First-principles data

third transition state in the aqueous cleavage of the Si-Si bond of SiH2(OH)-Si(OH)3 (a cluster model of silicon) by HF, 3 further explicit waters, etchant at 1 mol/L, associative path; at this point: 3 H transfers | B3LYP-D4/C-PCM | Si–Si distance to the leaving group: 4.062 Å | imag. freq. (abs. value): 431 cm⁻¹
amorphous In-Zn mixed oxide with a molar In-to-Zn ratio of 1:2, O atom (neighbours Zn at 2.00 Å (which has 4 O), Zn at 2.10 Å (4 O), In at 2.13 Å (5 O), In at 2.24 Å (6 O); 2.61 Å from the defect) at interstitial H (charge 0; as H on metal; nearest metals Zn at 1.7 Å, Zn at 1.8 Å, Zn at 2.5 Å, Zn at 3.1 Å and In at 3.3 Å) | r²SCAN (remark: a learned potential made the glass; the structure isn't a minimum in HSE06; this form is never the stable one in HSE06) | isotropic hyperfine interaction constant of the ¹⁷O nucleus: -13.7 MHz | ¹⁷O hyperfine principal value (smallest in magnitude): -1.2 MHz | intermediate-magnitude principal value of the ¹⁷O hyperfine tensor: -1.5 MHz | largest-magnitude principal value of the ¹⁷O hyperfine tensor: -38.3 MHz
BeSe in F-43m, shear displacement of 1/2[1-10] across the (111) slip plane, glide set | r²SCAN (remark: not checked against measurements) | unstable stacking-fault energy, relaxed only along the normal: 3325 mJ/m² | fraction of the full slip at which the generalized stacking fault energy peaks, relaxed only along the normal: 0.5 | peak restoring shear stress from the GSFE curve, normal-only relaxation: 31.65 GPa
CH3CCH(ads) → CH2CCH(ads) + H(ads) on Al-terminated RuAl(100) | optB88-vdW//rev-vdW-DF2 (remark: the same calculation in rev-vdW-DF2 missed its lab check) | TS energy vs. gas-phase reactant: -0.23 eV
single gas-phase pair of neutral W and Ir atoms, lowest-energy electronic solution found, head-on encounter, energy as E_CM | scalar-relativistic Hartree-Fock (remark: not checked against measurements) | internuclear separation at closest approach for E = 300 eV: 0.993 Å | internuclear separation at closest approach for E = 1000 eV: 0.765 Å | internuclear separation at closest approach for E = 3000 eV: 0.582 Å
aqueous reaction Si(CH3)2(OCH2CH3)(CH2OC(O)(C(CH3)(=CH2))) + H2O → Si(OH)(CH3)2(CH2OC(O)(C(CH3)(=CH2))) + CH3CH2OH, undissociated solutes at 1 mol L⁻¹ in pure water, no explicit solvent molecules | DLPNO-CCSD(T)/CBS//B3LYP-D4 plus ωB97M-V/SMD solvation (remark: checked against only a few measurements) | Δ_rG(25 °C): -9.6 kJ mol⁻¹
O-atom loss on electron ionization of gaseous NbO(OH)2 (products: Nb(OH)2⁺ + O + 2 e⁻) | ωB97M-V//ωB97X-D3(BJ) (remark: not checked against measurements; unsure, as CCSD(T) disagrees) | thermodynamic threshold energy at 0 K: 14.11 eV
polar orthorhombic (Pca21) Hf0.25Zr0.75O2 with Sc on 6.25% of the cation sites and compensating vacancies on 1.56% of the O sites, zero external stress, one Zr23Hf7Sc2O63 SQS supercell, one domain, index 1 for the long axis and 3 for the polar axis, pointing along P relative to fluorite | HSE06 (remark: not checked against measurements) | piezoelectric tensor element e33: -1.17 C/m2 | piezoelectric tensor element e31: -1.68 C/m2 | piezoelectric tensor element e32: -1.54 C/m2 | piezoelectric tensor element e15: -0.27 C/m2 | piezoelectric tensor element e24: 0.59 C/m2
InGaZnO4 quenched into the amorphous state at 270 K ps⁻¹, O atom (bonded to 3 In; 2.74 Å from the defect) at an O vacancy holding two H (charge 0; as two H on metals; the missing O was bonded to 2 In, 1 Ga and 1 Zn; nearest metals Ga at 1.8 Å, In at 2.2 Å, In at 2.3 Å, Zn at 2.3 Å and In at 3.6 Å) | LAK on r²SCAN geometries (remark: such values missed their lab check; a learned potential made the glass) | ¹⁷O quadrupole coupling C_Q (eQV_zz/h): -3.61 MHz
ZnO in P6_3mc, intrinsic I_1 fault on the (0001) plane, ε_zz = −3% (z ∥ plane normal), enthalpy at the corresponding fixed σ_zz | LDA on r²SCAN geometries | change in electron potential energy across the fault in the direction of the cation face: -0.103 eV
solid Zn(C11H25NPSe)2 (C11H25NPSe has SMILES CC(C)N=P([Se-])(C(C)(C)C)C(C)(C)C), molecular crystal, space group P21 | PBE0-D4//rev-vdW-DF2 (remark: the same calculation in rev-vdW-DF2 missed its lab check on differences between like compounds) | ΔE_sub (static, no vibrations): 129.3 kJ mol⁻¹ | solid-to-gas enthalpy change at 298 K: 127.1 kJ mol⁻¹ | D4 London dispersion contribution to the sublimation energy (no vibrations): 144.0 kJ mol⁻¹
Si substituting for Ti at the metastable form of the coincidence interface of C54 TiSi2(001) with N-terminated TiN(111), one antisite atom per 1.38 nm², matched at 7:19 surface cells, rotated by 4.2°, TiN strained by -3.1% and -3.6%, with a the shortest axis and c the longest | RPBE (remark: not checked against measurements; an idealized interface, with no sites tried inside the TiN; the clean interface may be only metastable) | impurity segregation energy at the most favourable site with respect to a substitutional lattice site in bulk TiSi2 (negative = exothermic): -2.28 eV
amorphous In-Ga-Zn-O (In:Ga:Zn = 1:3:2), In atom (bonded to 6 O; to 5 O without the defect; 3.81 Å from the defect) at an O vacancy holding one H (charge +1; as H on metal; the missing O was bonded to 2 Ga and 1 Zn; nearest metals Ga at 1.7 Å, Zn at 1.9 Å, Ga at 2.1 Å, Ga at 2.9 Å and In at 3.5 Å) | LAK on r²SCAN geometries (remark: such values missed their lab check, which had only other elements; a learned potential made the glass) | ¹¹⁵In quadrupolar coupling constant C_Q: 173 MHz
PF3 adsorbed on Ru(0001), slab cell with a surface area of 1.02 nm² | r²SCAN+rVV10//rev-vdW-DF2 | coverage-averaged adsorption energy at 1.0/nm², per adsorbate, negative when stable: -2.24 eV | coverage-averaged adsorption energy at 2.0/nm², per adsorbate, negative when stable: -2.25 eV | coverage-averaged adsorption energy at 2.9/nm², per adsorbate, negative when stable: -2.26 eV | coverage-averaged adsorption energy at 3.9/nm², per adsorbate, negative when stable: -2.27 eV | coverage-averaged adsorption energy at 4.9/nm², per adsorbate, negative when stable: -2.14 eV | coverage-averaged adsorption energy at 5.9/nm², per adsorbate, negative when stable: -1.98 eV
monoclinic ZrO2 in P21/c, vacancy of O next to a vacancy of O, charge +1, spin 1/2, on the O site with 4 Zr at a mean 2.21 Å and the O site with 3 Zr at a mean 2.09 Å, about C1 symmetry, nucleus: Zr with 5 O at 2.03 to 2.23 Å, 3.47 Å from the atom with the most spin | PBEsol on HSE06 geometries (remark: hardly checked against measurements for such a metal; the orbital term is left out, and may be large; the isotropic part lacks core polarization) | b(⁹¹Zr) (axial hf coupling, A∥ = a + 2b): -10.7 MHz
gaseous Ir(thd)⁻, doublet, anion of: (2,2,6,6-tetramethyl-3,5-heptanedionato)iridium | PBE0-D3(BJ)//ωB97X-D3(BJ) (remark: a ground state's spin is unsure) | electronic energy of the quartet relative to the doublet: 0.08 eV
SrTiO3 (perovskite, 4 f.u. cell, 3 Ba in place of Sr), lowest arrangement found, (111) film at -2% biaxial strain, space group Pm, pseudocubic axes a ≤ b ≤ c, single domain at 0 K and fixed strain | LDA (remark: the same calculation in r2SCAN+rVV10 missed its lab check; functionals disagree on how polar it is; for one orientation of the dopants; seems to include a switch that may be irreversible; the cell is polar, so this may be a frozen ferroelectric's response; omits the quantum motion that keeps real SrTiO3 non-polar) | effective out-of-plane k value over ±1 MV/cm: 303 | field-induced polarization perpendicular to the film at 1 MV/cm, for the stiffer field polarity: 12.47 μC/cm2 | dielectric energy storage density under 1 MV/cm perpendicular to the film for the stiffer field sign: 5.00 J/cm³
an isolated pair of neutral Ge and Tc atoms, lowest electronic state found, positive if the Tc end is positive | scalar-relativistic r²SCAN | dipole moment with the atoms 0.3 Å apart: -3.08 D | dipole moment with the atoms 0.35 Å apart: -0.64 D | dipole moment with the atoms 0.4 Å apart: -0.41 D | dipole moment with the atoms 0.45 Å apart: -0.14 D | dipole moment with the atoms 0.5 Å apart: 0.11 D | dipole moment with the atoms 0.6 Å apart: 0.00 D
Al2O3 on Ga-terminated GaAs(001), Al atom (bonded to 6 O at 1.80 to 2.19 Å; 2.0 Å into the amorphous Al2O3 from the interface) in a stack | r²SCAN ΔSCF on HSE06 geometries (remark: atoms' shifts narrowly missed their lab check; one small model of the interface; the frozen core made Al's shifts 12% off in test molecules) | Al 2p binding energy shift relative to the average inside the amorphous Al2O3: -1.00 eV
cleavage of the B–O bond in the [B(OH)3-OH]⁻ anion by aqueous HF, extra explicit H2O: 3, etchant: 1 mol/L, mechanism: dissociative | PBE0-D3(BJ)/SMD//B3LYP-D4 (remark: this method missed its lab check) | ΔG of the reactant complex vs. separated reactants (25 °C): -0.4 kJ mol⁻¹ | Gibbs energy of the first transition state relative to the separated reactants (B-O breaks, 25 °C): 6.5 kJ/mol | Gibbs free energy of the intermediate (bond cleaved, nothing in its place) relative to the separated reactants at 25 °C: -33.6 kJ mol⁻¹ | Gibbs free energy of TS2 (B–F bond formation) relative to the separated reactants at 25 °C: 1.2 kJ mol⁻¹ | ΔG(separated reactants → product complex) at 25 °C: -25.7 kJ mol⁻¹
a 3-atom Ag cluster on Cu(111), lowest heaped or upright form | r²SCAN+rVV10 | shortest Ag-Ag distance in the cluster: 2.66 Å | shortest interatomic distance to Cu in the surface: 2.58 Å | total Bader charge of the cluster: 0.01 e | Hirshfeld net spin population N↑ − N↓ of the cluster: 0.0 Bohr magnetons | adhesion energy relative to the free cluster frozen in its supported geometry (positive = bound): 4.56 eV
monoclinic HfO2 in P21/c, As on O's site, on the O site with 4 Hf neighbours at a mean 2.20 Å, net spin 0 μB at charge +3 and 1 μB at charge +2, in a metastable form at charge +2 | HISS (remark: it has rearranged away from the named sites; one charge is never the lowest (negative U); this method missed its lab check) | ε(2+/3+) − E_v: 4.44 eV | E_c − ε(2+/3+): 2.14 eV
Ca-Ta codoped zincblende AlN with 16.7% and 8.33% of the cations replaced, respectively, no applied stress, one SQS realization with cell contents Al36Ca8Ta4N48 | r²SCAN+rVV10 (remark: not checked against measurements) | energy referenced to the wurtzite polymorph: 116.2 meV per formula unit
amorphous In-Ga-Zn-O (In:Ga:Zn = 5:1:3), O atom (bonded to 2 In and 1 Zn; 3.50 Å from the defect) at interstitial H (charge -1; as a hydroxyl; nearest metals Zn at 2.7 Å, In at 2.8 Å, In at 2.8 Å, In at 2.8 Å and Zn at 2.9 Å) | LAK on r²SCAN geometries (remark: such values missed their lab check; a learned potential made the glass; it may ionize in a larger cell; metals trap two of the electrons, and in HSE06 such forms are almost never as stable as charge +1; includes a lasting rearrangement of the glass) | ¹⁷O quadrupole coupling C_Q (eQV_zz/h): 4.82 MHz